Simulation summary

Task: estimate the EAM (force field) result for dhcp aluminum [P6_3/mmc].
Answer: lowest zone-centre optic mode frequency (negative when imaginary) 77.26 cm-1